CoCl2 (10-14), reaction Co(acac)* + Cl* + Hacac(g) → Co(acac)2* + HCl(g) at a top Co atom (originally bonded to 5 Cl), periodic surface cell, 1.49 nm² in area by r²SCAN+rVV10 (remark: not checked against measurements) => reaction energy of the ligand's uptake 0.17 eV
amorphous HfOF2, reaction HfBr* + F* + SiBr4(g) → HfBr2* + SiFBr3(g) at a top Hf atom (originally bonded to 6 F), 1.39 nm² cell by ωB97M-V//r²SCAN+rVV10 (remark: not checked against measurements; one site of one small amorphous model) => reaction energy of the ligand's uptake -0.46 eV
GaF3(01-12) with one added GaF3 unit, reaction GaCl* + F* + HCl(g) → GaCl2* + HF(g) at the added Ga atom (originally bonded to 6 F), 2.01 nm² cell by HSE06-D3(BJ)//r²SCAN+rVV10 (remark: not checked against measurements) => reaction energy of the ligand's uptake -0.26 eV
amorphous-state AlOF, reaction Al(C2H5)2* + F* + C2H6(g) → Al(C2H5)3* + HF(g) at a top Al atom (originally bonded to 4 F and 2 O), restructured surface, 1.39 nm² supercell by HSE06-D3(BJ)//r²SCAN+rVV10 (remark: not checked against measurements; a state may be metastable; one site of one small amorphous model) => reaction energy of the ligand's uptake 4.27 eV